First-principles data

At the r2SCAN level, interstitial O in a stack of monoclinic HfO<sub>2</sub>(010) sandwiched between Mo(110) electrodes (9.4×10¹³ defects/cm² in monoclinic HfO<sub>2</sub>, 9.8 Å from the electrode's outermost atomic layer at interface 1) (remark: one site in one model; the defect moves or rebonds away from this site) shows a defect charge state in electronic equilibrium with the electrode of -2 e, a number of electrons the electrode gains from the defect, from Bader analysis of -0.51, a Bader charge on O of -1.32 e and an O–Hf bond length, the shortest bond of the O atom of 2.03 Å.
According to r2SCAN, V_O in TiN(001)/a-HfO<sub>2</sub>/TiN(001) with 5.2 additional O/nm² (distance to the outermost electrode plane 5.6 Å, interface 2, in am-HfO<sub>2</sub>, coordination 3 Hf, sheet density 8.6×10¹³ cm⁻²) (remark: one site in one model; the defect moves or rebonds away from this site; includes another atom's leaving its site) has a defect charge state in electronic equilibrium with the electrode of 2 e, a number of electrons the electrode gains from the defect, from Bader analysis of 0.62 and a minimum Hf-Hf distance across the vacant site of 3.34 Å.
At the HSE06 level, interstitial fluorine in a monoclinic ZrO<sub>2</sub>(010) stack between TiN(001) electrodes, enriched by 5.5 O per nm² (9.2×10¹³ defects/cm² in monoclinic ZrO<sub>2</sub>, 10.8 Å from the electrode's outermost atomic layer at interface 1) (remark: one site in one model) shows a defect charge state in electronic equilibrium with the electrode of -1 e, a number of electrons the electrode gains from the defect, from Bader analysis of -0.37, a F–Zr bond length, the shortest bond of the F atom of 2.17 Å and a Bader charge on F of -0.81 e.
At the r2SCAN level, substitutional N at the O site in an amorphous SiO<sub>2</sub> stack between Mo(110) electrodes with 1.8 extra O/nm² (distance to the outermost electrode plane 8.9 Å, interface 1, in am-SiO<sub>2</sub>, coordination 2 Si, sheet density 8.9×10¹³ cm⁻²) (remark: one site in one model) shows a defect charge state in electronic equilibrium with the electrode of -1 e, a number of electrons the electrode gains from the defect, from Bader analysis of -0.35, a Bader charge on N of -2.27 e and a N–Si bond length, the shortest bond of the N atom of 1.61 Å.
At the LAK level, an O vacancy in a TaN(001)/amorphous HfO<sub>2</sub>/TaN(001) stack (distance to the outermost electrode plane 7.2 Å, interface 2, in am-HfO<sub>2</sub>, coordination 3 Hf, sheet density 8.0×10¹³ cm⁻²) (remark: one site in one model) shows a defect charge state in electronic equilibrium with the electrode of 0.00 e and a number of electrons the electrode gains from the defect, from Bader analysis of 0.00.